Computed values

According to r2SCAN+rVV10, the reaction TiCl4 → TiCl3* + Cl* (dissociative adsorption) on monolayer MoS2, with one top S in 16 missing (A = 1.40 nm² per surface cell) (remark: its electronic state is in doubt) has a Ti–S distance for the bond formed in the reaction, in the product of 2.47 Å and a Cl–Mo distance for the bond formed in the reaction, in the product of 2.49 Å.